DFT results

| formula | symmetry | case | theory | remark | result |
|---|---|---|---|---|---|
| monoclinic Ga1 In1 O4 Zn1 | P2/m | Hf_In–V_In pair, Ga and Zn ordered in rows, charge -1, spin 1/2, on the In site with 6 O at a mean 2.19 Å and the In site with 6 O at a mean 2.19 Å, about C1 symmetry, nucleus: In with 6 O at 2.14 to 2.22 Å, 5.07 Å from the atom with the most spin | r2SCAN on HSE06 geometries | the sign means little, as η is near 1 | C_Q(¹¹⁵In) 149 MHz |
| bixbyite In2O3 | Ia-3 | Ge on In's site next to N on O's site, charge +1, spin 1/2, on the In site with 6 O at a mean 2.18 Å, about C1 symmetry, nucleus: In with 5 O at 2.10 to 2.26 Å and 1 N at 2.50 Å, 2.5 Å from the atom with the most spin | r2SCAN on HSE06 geometries | this charge is never the stable one | C_Q(¹¹⁵In) -171 MHz; N↑ − N↓ in the atom's Voronoi cell 0.010 electrons |